First-principles data

cubic Os₂Pa [Fd-3m] was studied in r2SCAN, where its ΔHf equals -0.3 eV atom⁻¹. Within rev-vdW-DF2, orthorhombic lead monoselenide (PbSe) [Cmcm] is found to have a ΔHf of -0.5 eV atom⁻¹. In experiments on PbSe (Fm-3m), the formation enthalpy is -102.9 kJ/mol, or -0.5332 eV/atom (298 K). Within r2SCAN, tetragonal Tl₂Hg₂Sm₃Na₂ [I4/mmm] is found to have a ΔHf of -0.4 eV atom⁻¹. Within PBEsol, cubic In₂BaO₄ [Fd-3m] is found to have a ΔHf of -1.9 eV atom⁻¹. Within optB86b-vdW, Ca3Hg2I6 [R-3m] is found to have a ΔHf of -1.3 eV atom⁻¹. Within r2SCAN, monoclinic BiCaO₂Cl [P2₁/m] is found to have a ΔHf of -2.2 eV atom⁻¹. Within r²SCAN+D4, trigonal Hg₂IF₃ [P3m1] is found to have a ΔHf of -1.2 eV atom⁻¹. tetragonal Ru₄LaCaSi₄ [P4/mmm] was studied in r2SCAN, where its ΔHf equals -0.9 eV atom⁻¹. tetragonal ordered MgSn₀.₅Ge₀.₅P₂ [I-4] was studied in LDA, where its ΔHf equals -0.3 eV atom⁻¹. rhombohedral Ga₃SbO₇ [R-3c] was studied in r2SCAN, where its ΔHf equals -1.8 eV atom⁻¹. cubic disilver oxide (Ag₂O) [Fm-3m] was studied in r2SCAN, where its ΔHf equals 0.1 eV atom⁻¹. Experiment gives Ag2O (Pn-3m) a formation enthalpy of -31.05 kJ/mol (298.15 K). Within HSE06, Hg3W7As2S12 [P1] is found to have a ΔHf of -0.7 eV atom⁻¹. tetragonal AlGa₂Ti [I4/mmm] was studied in r2SCAN, where its ΔHf equals -0.4 eV atom⁻¹. Within r²SCAN+rVV10, orthorhombic Ra₃SiO [Pnma] is found to have a ΔHf of -1.3 eV atom⁻¹. Within r²SCAN+rVV10, monoclinic Cd₂P₃Cl [C2/c] is found to have a ΔHf of -0.5 eV atom⁻¹. Within r2SCAN, Cs2AlBS4 [P-1] is found to have a ΔHf of -1.2 eV atom⁻¹. hexagonal TlPd₆NaB₂ [P6/mmm] was studied in r2SCAN, where its ΔHf equals -0.3 eV atom⁻¹. trigonal TiHg₃Se₂F₆ [P-3m1] was studied in r²SCAN+D4, where its ΔHf equals -2.1 eV atom⁻¹. Within r²SCAN+rVV10, orthorhombic calcium bromide chloride (CaBrCl) [Pbca] is found to have a ΔHf of -2.6 eV atom⁻¹. tetragonal LaSrH₄ [P4/mmm] was studied in r2SCAN, where its ΔHf equals -0.7 eV atom⁻¹. Within r2SCAN, trigonal diboron trioxide (B₂O₃) [P3₂] is found to have a ΔHf of -2.5 eV atom⁻¹. In experiments on B2O3 (phase not stated), the formation enthalpy is -1272.8 kJ/mol (298 K). trigonal Bi₂Ca₄Te₃Br₂ [P-3m1] was studied in optB86b-vdW, where its ΔHf equals -1.5 eV atom⁻¹. orthorhombic Cd₂Mg [Pnma] (spin polarization neglected) was studied in r2SCAN, where its ΔHf equals -0.1 eV atom⁻¹. Within r2SCAN, trigonal Be₂ThCaSi₂ [P-3m1] is found to have a ΔHf of -0.5 eV atom⁻¹.